Q: What does r2SCAN give for Ga_Al (5-fold site) in Ti2CoCu3Al2 in Pm (1 of 8 replaced)?
A: The lattice parameter along the a axis is 5.638 angstrom, the b-axis lattice constant is 3.281 angstrom, the cell length c is 5.782 angstrom and the per-atom volume change ΔV/V_0 is -0.058 %.

Task: estimate the r2SCAN result for Cd_Mn in Mn2Co4AlGe in R-3m (1 of 8 replaced).
Answer: lattice parameter along the a axis 4.050 angstrom, cell length c 19.84 angstrom, average nearest-neighbor distance at the 8-coordinate dopant site 2.512 angstrom and per-atom volume change ΔV/V_0 2.947 %

Task: estimate the r2SCAN result for PbB2Se4 in I422.
Answer: lattice parameter along the a axis 7.533 angstrom and cell length c 5.512 angstrom

Q: What does r2SCAN give for Mg_Ag in RbAgHgSe2 in C2/m (1 of 6 replaced)?
A: The lattice parameter along the a axis is 13.85 angstrom, the b-axis lattice constant is 4.499 angstrom, the cell length c is 10.07 angstrom, the average nearest-neighbor distance at the 6-coordinate dopant site is 2.886 angstrom and the per-atom volume change ΔV/V_0 is 0.747 %.

Q: What does r2SCAN give for V7Ni in Im-3m?
A: The lattice parameter along the a axis is 5.891 angstrom.

Task: estimate the r2SCAN result for Zr3RhGa5 in P31m.
Answer: lattice parameter along the a axis 6.642 angstrom and cell length c 4.048 angstrom

Q: What does r2SCAN give for Ba4GeTeI2 in P2/m?
A: The lattice parameter along the a axis is 8.691 angstrom, the b-axis lattice constant is 4.979 angstrom and the cell length c is 8.792 angstrom.

Q: What does r²SCAN+D3(BJ) give for V substituting for Hf (next to 3 S and 3 Se) in Hf2SSe3 in P3m1 (1 in 8)?
A: The lattice parameter along the a axis is 3.681 angstrom, the cell length c is 12.18 angstrom, the average nearest-neighbor distance at the 6-coordinate dopant site is 2.517 angstrom and the per-atom volume change ΔV/V_0 is -2.363 %.